Computed values

r2SCAN gives a Si-for-P substitution (Si(P)) in tetragonal ordered In0.5Al0.5P [P-4m2, #115] a nearest-neighbour Si–Al distance, charge state +1 of 2.44 Å and a displacement of Si from the lattice site in charge state +1 of 0.18 Å.

DD-RSH-CAM predicts that a Si-for-P substitution (Si(P)) in cubic ordered In0.25Al0.75P [P-43m, #215] (ordered phase of the alloy) has a nearest-neighbour Si–Al distance, charge state +1 of 2.44 Å, a displacement of Si from the lattice site in charge state +1 of 0.29 Å, a nearest-neighbour Si–Al distance, charge state 0 of 2.43 Å and a displacement of Si from the lattice site in charge state 0 of 0.10 Å.